Compound, Theory, Remark, Result, expt.
cubic PbS(100) on top of anti-Ruddlesden–Popper Ca4Bi2O(001), r2SCAN+rVV10, -, ideal work of separation (W_sep) 0.614 J/m²; shortest interatomic distance across the interface 2.85 Å; interface dipole potential 0.0169 eV, -
rhombohedral CdCN2(01-12) on orthorhombic FeP2(010), r2SCAN+rVV10 with HSE06 band edges, -, valence band offset of CdCN2 with respect to FeP2 -0.934 eV; conduction band offset of CdCN2 with respect to FeP2 1.05 eV, -
trigonal SiO2(10-10) on hexagonal GaN(10-10), r2SCAN+rVV10 with HSE06 band edges, -, valence band offset of SiO2 with respect to GaN -1.56 eV; conduction band offset of SiO2 with respect to GaN 3.10 eV, "the interface of GaN with SiO2: valence band offset 2.4 eV (GaN's edge is the higher, ALD film, XPS), conduction band offset 3.6 eV (SiO2's edge is the higher, MBE film, in situ XPS/UPS)"
trigonal SnS2(0001) covered by hexagonal Ta4AlC3(0001), r2SCAN+rVV10 with HSE06 band edges, this method failed a lab check: a barrier's change between two metals on one substrate, n-type Schottky barrier 0.587 eV; p-type Schottky barrier 1.70 eV, -